Computed values

ReFeF₇ [#20]
functional: r2SCAN+U+rVV10
net spin moment: 0.00 μB per atom

SnPtF₇ [#15]
functional: r2SCAN+rVV10
net spin moment: 0.00 μB per atom

Mn₃Cr₂SiC [#227]
functional: r²SCAN
net spin moment: 0.37 μB per atom

ZrSc₂O [#65]
functional: r²SCAN
net spin moment: 0.00 μB per atom

FeCa₂SbO₆ [#14]
functional: r2SCAN+U
net spin moment: 0.00 μB per atom

Ta₇B₂ [#12]
functional: r²SCAN
net spin moment: 0.00 μB per atom

SnInBSe₅ [#160]
functional: r2SCAN+rVV10
net spin moment: 0.00 μB per atom

Fe₄LaSi₂ [#166]
functional: r²SCAN
remark: the magnetic order is undecided
net spin moment: 0.40 μB per atom

Au₄S [#215]
functional: r2SCAN+rVV10
net spin moment: 0.00 μB per atom

ilmenite-type CuVO3 [R-3]
functional: r²SCAN
net spin moment: 0.00 μB per atom

InZnTe [#115]
functional: r2SCAN+rVV10
net spin moment: 0.00 μB per atom

NiSnSb2S6 [P-31m]
functional: r2SCAN+rVV10
net spin moment: 0.00 μB per atom

Te₂Se₂O₃ [#190]
functional: r2SCAN+rVV10
net spin moment: 0.00 μB per atom

MnGaB [Pmmn]
functional: r²SCAN
remark: the magnetic order is undecided
net spin moment: 0.72 μB per atom

Pb2Ta2O7 [Cmc21]
functional: r²SCAN
net spin moment: 0.00 μB per atom

rhombohedral diantimony triselenide
functional: r2SCAN+rVV10
net spin moment: 0.00 μB per atom

PdScAlTe5 [C2/m]
functional: r2SCAN+rVV10
net spin moment: 0.00 μB per atom

ReBa₂O₃N [#107]
functional: r²SCAN
net spin moment: 0.00 μB per atom

V7MnGa4N4 [P63mc]
functional: r²SCAN
net spin moment: 0.16 μB per atom

MoCu₂O₃ [#12]
functional: r²SCAN
remark: the magnetic order is undecided
net spin moment: 0.17 μB per atom

TlPr2MnTe5 [C2/m]
functional: r²SCAN
remark: 4f moments left out
net spin moment: 0.00 μB per atom

manganese(II) selenite [#62]
functional: r2SCAN+U+rVV10
net spin moment: 0.00 μB per atom

V₂ZrO₆ [#15]
functional: r2SCAN+U
remark: the magnetic order is undecided
net spin moment: 0.22 μB per atom

PbMn₂As [#164]
functional: r²SCAN
net spin moment: 0.00 μB per atom

Mo₄LaSb₁₂ [#204]
functional: r²SCAN
net spin moment: 0.53 μB per atom

FeBeSi [Pnma]
functional: r²SCAN
net spin moment: 0.00 μB per atom

VO₇N₂ [#130]
functional: r2SCAN+U+rVV10
remark: the magnetic order is undecided
net spin moment: 0.00 μB per atom

Nb2VO3 [P4/mmm]
functional: r²SCAN
net spin moment: 0.00 μB per atom

IrScBiO₆ [#188]
functional: r2SCAN+rVV10
remark: the magnetic order is undecided
net spin moment: 0.00 μB per atom

CaVO3F [C2/m]
functional: r²SCAN
net spin moment: 0.00 μB per atom

NiAuTe [P21/m]
functional: r2SCAN+rVV10
net spin moment: 0.00 μB per atom

MoNiCa₂O₆ [#14]
functional: r²SCAN
net spin moment: 0.00 μB per atom